Computed values

Formula & Space group & Theory & Formation energy [eV per atom] \\
\hline
Cs2HfS3 & Cmcm & hybrid DFT (HSE06) & -1.67 \\
B1 H6 N1 Na2 & No. 51 & DFT (r2SCAN) & -0.38 \\
YSnF7 & P21/c & DFT (r2SCAN) & -3.52 \\
As2 Mo1 S4 Ta1 & No. 10 & DFT (r2SCAN) & -0.78 \\